{"compound": "complex of one oxygen vacancy and 2 hydrogen atoms near the a-Hf0.5Zr0.5O2/a-SiO2 interface", "system": "a-Hf0.5Zr0.5O2 side of interface 1, d = 1.2 Å", "method": "HSE", "remark": "one site in one model; not checked against measurements", "E_B (bound if positive) relative to 2 separate interstitial H atoms at 4.5 Å in a-Hf0.5Zr0.5O2, for E_F = E_CBM(a-Hf0.5Zr0.5O2) [eV]": -4.75}